* P at the Σ3 (112)[1-10] symmetric tilt grain boundary (coherent twin) in bcc W, sitting substitutionally on W positions, solute excess counted as 1.36 solute atoms per nm²: PBEsol + spin-orbit coupling + Landauer transport (remark: the same calculation in r2SCAN missed its lab check on pure metals' clean boundaries; the functionals differ widely on the added resistance; may not be converged) excess specific resistance relative to the clean boundary 0.14 fΩ m², RA 1.33 fΩ m², mean probability of electron backscattering at the interface 50.9 %, area-normalised Landauer conductance, G/A 0.3838 ×10¹⁵ S/m²